Simulation summary

Task: estimate the PBE result for a freestanding sheet of Ge<sub>3</sub>Bi<sub>3</sub>SbAs<sub>2</sub>Se<sub>12</sub> (remark: doubtful: the cell and its end members may not have kept one structure).
Answer: alloy formation energy referenced to the corresponding GeBiSbSe<sub>4</sub> and GeBiAsSe<sub>4</sub> sheets -3.631 meV/atom

Q: What does PBEsol give for a freestanding sheet of Ge<sub>3</sub>Bi<sub>3</sub>Sb<sub>2</sub>AsSe<sub>12</sub> (remark: doubtful: it includes the strain energy of another functional's geometry)?
A: The alloy formation energy referenced to the corresponding GeBiSbSe<sub>4</sub> and GeBiAsSe<sub>4</sub> sheets is -0.533 meV/atom.